Within transition-state theory on RPBE with r2SCAN+rVV10's prefactor, a single Ru adatom on Cu(110) (remark: the same calculation in r2SCAN+rVV10 missed its lab check on barriers; the adatom is metastable, as it's lower once it enters or rearranges the surface) is found to have a per-path rate constant for hopping in the direction with the second-lowest barrier at 25 °C of 1.1e-17 s⁻¹, a per-path rate constant for hopping in the direction with the second-lowest barrier at 100 °C of 9.8e-12 s⁻¹, a per-path rate constant for hopping in the direction with the second-lowest barrier at 250 °C of 6e-05 s⁻¹ and a per-path rate constant for hopping in the direction with the second-lowest barrier at 400 °C of 0.34 s⁻¹.
Within transition-state theory on PBEsol, a single Pd adatom on the W(211) surface (remark: the same calculation in r2SCAN+rVV10 missed its lab check on barriers; the search for paths was incomplete) is found to have a per-path rate constant for hopping in the direction with the second-lowest barrier at 25 °C of 9.1e-08 s⁻¹, a per-path rate constant for hopping in the direction with the second-lowest barrier at 100 °C of 0.00065 s⁻¹, a per-path rate constant for hopping in the direction with the second-lowest barrier at 250 °C of 16 s⁻¹ and a per-path rate constant for hopping in the direction with the second-lowest barrier at 400 °C of 4400 s⁻¹.
one adsorbed Ru atom on the bare (10-10) surface of AlN was studied in transition-state theory on HSE06//r2SCAN+rVV10 with r2SCAN+rVV10's prefactor (remark: the same calculation in r2SCAN+rVV10 missed its lab check on barriers; functionals disagree on its spin), where its per-path rate constant for hopping in the direction with the second-lowest barrier at 25 °C equals 1.9e-06 s⁻¹, its per-path rate constant for hopping in the direction with the second-lowest barrier at 100 °C equals 0.0076 s⁻¹, its per-path rate constant for hopping in the direction with the second-lowest barrier at 250 °C equals 95 s⁻¹ and its per-path rate constant for hopping in the direction with the second-lowest barrier at 400 °C equals 18000 s⁻¹.